First-principles data

## an SnS-type monolayer of PbSnTe2 (Sn and Te above, Pb and Te below), relaxed from a polar start
r2SCAN+rVV10 results
remark: not checked against measurements
shortest Pb-Te distance (Pb with 5 neighbors): 2.98 Å
longest Pb-Te distance (Pb with 5 neighbors): 3.31 Å
shortest Sn-Te distance (Sn with 5 neighbors): 2.92 Å
longest Sn-Te distance (Sn with 5 neighbors): 3.41 Å